First-principles data

Within hybrid DFT (HSE06), a cadmium-on-antimony substitution (Cd_Sb) in Ag5SbS4 in Cmc2_1 (1 of 4 replaced) (remark: doubtful: it includes the strain energy of another functional's geometry) is found to have a substitution energy of 0.89 eV.
A hafnium-on-tantalum substitution (Hf_Ta) in half-Heusler TaCoSn (1 of 8 replaced) was studied in SOGGA (remark: doubtful), where its net spin moment of the cell equals 0.495 μB and its largest spin moment on one atom equals 0.050 μB.
A (1 0 0) slab of Ga3AlBAs5 in Imm2 (film 5.8 angstroms in thickness) was studied in DFT (r2SCAN), where its mean distance to the nearest neighbour equals 2.336 Å, its distance between the film's outermost nuclei equals 4.480 Å and its shortest distance between two atoms equals 2.040 Å.
Within r2SCAN+D4, the (100) surface of perovskite LuGaO3 in Pnma (8.3 Å film) is found to have an ionization potential of 6.43 eV.
A neutral molybdenum vacancy (V_Mo) (next to 4 Mo and 4 Ta) in Ta5Mo3 in Pmm2 (32-atom simulation cell) was studied in hybrid DFT (HSE06), where its density of states within about 0.4 eV of the Fermi level equals 0.731 states/eV per atom.
An erbium-on-lutetium substitution (Er_Lu) (site 1 of 4) in Sr3Lu4O9 in R3 (1 of 8 replaced) was studied in DFT (r2SCAN) (remark: doubtful: it includes the strain energy of another functional's geometry), where its substitution energy equals -0.57 eV.
Within DFT (r2SCAN), a zinc-on-gallium substitution (Zn_Ga) in AgGaSe2 (silver gallium diselenide) in P-4m2 (1 of 8 replaced) is found to have a lattice constant a of 3.956 Å, a lattice constant c of 6.320 Å, a mean distance from the doped site to its 4 nearest neighbours of 2.462 Å and a change in volume per atom of -0.277 %.
Within DFT (r2SCAN), a (10-10) slab of GdPdSb in P6_3mc (film 7.9 angstroms in thickness) is found to have a surface energy of 1.24 J/m².